First-principles data

At the PBEsol level, the band of the bend of NH bonded to Hf and Si (the higher in wavenumber of 2 such; one mode per cell) at the reacting site after the step N-H* + HfCl4 → N-HfCl3* + HCl on Si(100)-(2×1) with coadsorbed NH2 and H (one pair per dimer, all NH2 along one edge of the dimer row) (1.2 nm² surface cell) (remark: not checked against measurements; the product may have lower forms) shows a per-cell infrared absorption intensity for light polarized normal to the surface of 29 km/mol.
At the r2SCAN+rVV10 level, SiMe3(NMe2) adsorbed on amorphous Si2N2O with 1.7 NH2, 3.4 OH and 3.4 NH per nm² (molecular adsorbate, areal density 0.85 nm⁻²) (remark: one small patch, and a learned potential made the glass; the surface is metastable, as it has a lower form) shows a shortest donor-H-to-acceptor distance in O-H···N hydrogen bonds from the surface of 1.78 Å, a largest-magnitude change in Si-N bond length on adsorption (signed) of 0.024 Å, a largest-magnitude change in C-N bond length on adsorption (signed) of 0.015 Å and a largest-magnitude change in Si-C bond length on adsorption (signed) of -0.010 Å.
At the ωB97M-V/SMD//B3LYP-D4 level, the breaking of the Ge-O bond in a cluster model of GeO2, GeCl2(OH)-OGeH3, by aqueous H2O2 along a pathway that preserves the latter's O-O bond (associative attack at 1 molar etchant, with 3 more water molecules included explicitly) (remark: this method missed its lab check; the change with temperature is unreliable) shows an overall free-energy barrier ΔG‡ (80 °C, largest climb from the reactants or any earlier minimum) of 66.5 kJ/mol and a log10 of the per-bond transition state theory rate in s⁻¹ at 80 °C in 1 M etchant of 3.0.
According to RPBE//r2SCAN+rVV10, the etch step *HfCl2 + *O + HF(g) + HF(g) → *HfCl2-F + *O-H + HF(g) (HF splitting its H-F bond over HfCl2 and O, with a second HF as the proton's relay) on chlorinated monoclinic HfO2(-111) bearing 2.3 terminal Cl nm⁻² and 6.9 bridging Cl nm⁻² (at a site where one Hf atom starts bonded to O at 1.98, O at 2.03, O at 2.06, O at 2.17, O at 2.31, Cl at 2.42, Cl at 2.73 Å, 1.31 nm² cell) (remark: not checked against measurements; a better way to the gas may need less; a higher saddle may lie on the way; includes the strain of a crowded layer) has an overall barrier including desorption (largest rise from any state to a later one) of 2.17 eV.
At the r2SCAN+rVV10 level, a vacuum-separated ZrO2 (011) slab containing 4 cation planes and constructed from the non-centrosymmetric orthorhombic structure (space group Pca2_1) (polar axis [001], coverage of 3 H2O per 38 Å² on each face, with 1 H⁺ per 38 Å² shifted from the positive face to the negative face) (remark: not checked against measurements; rough, as the bare film leaves this phase) shows a ΔE per cell for H2O uptake by the bare film (ΔE < 0 is favorable) of -7.219 eV.
According to transition-state theory on ωB97M-V//r2SCAN+rVV10, the reaction C4H12NOSi* + H2O → C4H13NOSi + OH* at a full inhibitor layer of bis(dimethylamino)dimethylsilane (bound by SiMe2(NMe2)2 + H* → SiC4H12N* + C2H7N; 1.8 per nm²) on amorphous Al2O3 with 7.2 OH per 100 Å² of surface (1.11 nm² supercell, gas pressure 10 Pa) (remark: r2SCAN+rVV10 missed its lab check on layers' densities and losses; one patch of a glass that a learned potential made; the slab has a lower form) has an Arrhenius activation energy for reaction from the adsorbed state (250 °C) of 1.19 eV, a log10 k_fwd (k_fwd in s⁻¹, adsorbed reactant) at 250 °C of 1.5, a log kb (base 10, backward reaction, s⁻¹) at 250 °C of 12.1 and a log10 of the fraction of impinging molecules that react at 250 °C of -8.2.
According to r2SCAN, aluminum-site cadmium (Cd_{Al}) in wurtzite AlN in P63mc (lowest-energy structure taken separately for each charge) (remark: not checked against measurements) has a minimum principal component of the elastic dipole tensor, charge state +1, Fermi level at the valence band maximum (positive for expansion) of 8.0 eV, a median eigenvalue of Pij for q = +1 and EF = Ev (positive = lattice expansion) of 13.9 eV and a largest elastic dipole eigenvalue at charge +1, Fermi energy at the valence-band maximum (positive if the lattice expands) of 17.0 eV.
At the r2SCAN+rVV10 level, Sc-doped polar orthorhombic ZrO2 (Pca2₁) with Sc on 6.25% of cation sites and charge-compensating vacancies on 1.56% of O sites ((001) layer under equibiaxial strain of +3%, one Zr30Sc2O63 special quasi-random cell, domain-wall-free polarization reversal through the tetragonal phase) (remark: not checked against measurements; the tetragonal structure is no minimum here, so the path may pass by others) shows a relative energy of the reversed state (initial state = 0, dopants not redistributed) of 5.2 meV per formula unit and a c-axis spontaneous polarization, half the polarization change on switching of 37.5 μC cm⁻².